{"formula": "amorphous-phase InGaZnO4", "case": "O atom (bonded to 2 In and 1 Ga; 3.63 Å from the defect) at an O vacancy holding two H (charge +2; as one H on metal and a hydroxyl; the missing O was bonded to 2 Ga and 1 Zn; nearest metals Ga at 2.0 Å, Zn at 2.1 Å, Ga at 2.5 Å, Ga at 3.1 Å and In at 3.4 Å)", "xc": "r2SCAN", "remark": "such values missed their lab check; a learned potential made the glass", "¹⁷O QCC (C_Q) [MHz]": 5.56, "EFG asymmetry parameter η": 0.24}